DFT results

Bi4S3OTe2 in C222 was studied in PBEsol+D3(BJ) (remark: doubtful: it includes the strain energy of another functional's geometry), where its energy relative to the composition-weighted average of Bi2O2Te and Bi2S2Te in their I4/mmm forms equals 77.75 meV/atom.